Simulation summary

(101) Ag2CdO4Si surface (Pc); r2SCAN+rVV10 (remark: may be polar); E_surf 0.94 J m⁻²
(010) Ca4O10Ti3 surface (P2_1/c); DFT-r2SCAN; E_surf 1.04 J m⁻²
Sr4La5In5Ta2O24 (P1), (010) surface; DFT-r2SCAN; E_surf 1.12 J m⁻²
(10-11) AlBe4CuO6 surface (P6_3/mmc); r2SCAN+U (remark: may be polar); E_surf 1.74 J m⁻²
(01-12) Ge64Pd surface (R-3m); DFT-r2SCAN; E_surf 1.10 J m⁻²
MgSi4C3N2 (I-4m2), (118) surface; r2SCAN+rVV10; E_surf 3.05 J m⁻²
(100) AlMgTbTe4 surface (Pnma); r2SCAN+rVV10; E_surf 0.52 J m⁻²
(111) F48Hf7Mg8Pb surface (Fm-3m); DFT-r2SCAN; E_surf 0.82 J m⁻²